Computed values

Compound & Symmetry & Case & Functional & Remark & Result \\
\hline
Zr2Sn2S3Se5 & P3m1 & As substituting for Se (site 2 of 5), 1 in 20 & LDA & doubtful & net spin magnetisation per cell 0.199 Bohr magnetons; maximum spin magnetic moment on a single atom 0.046 Bohr magnetons \\
Nb$_{4}$WCr$_{3}$N$_{4}$ & Amm2 & neutral V$_{Nb}$ (site 2 of 3), 24-atom cell, μ$_{i}$ = μ$_{i}$(pure element) & HSE & doubtful: it includes the strain energy of another functional's geometry & E$_{form}$ 3.88 eV \\